Simulation summary

| Formula | Space group | System | Theory | Remark | Result |
|---|---|---|---|---|---|
| ScMnAsO | P4/nmm | Hf substituting for Sc, 1 in 8 | AM05 | doubtful | net spin moment of the cell 12.1 μB |
| In4Al2NP5 | Pm | Si substituting for P (site 4 of 5), 1 in 10 | DFT-HSE06 | doubtful | net spin moment of the cell 0.000 μB; largest spin moment on one atom 0.000 μB |
| monoclinic ordered Cd0.125Zn0.875S | Pm | P incorporated on the S sublattice (site 6 of 8), sublattice concentration 1/16 | r2SCAN+D4 | doubtful | net spin moment of the cell 0.333 μB; largest spin moment on one atom 0.114 μB |
| CdZn5S2Se4 | P1 | As substituting for Se (site 2 of 4), 1 in 8 | DFT-HSE06 | doubtful | net spin moment of the cell 0.000 μB; largest spin moment on one atom 0.000 μB |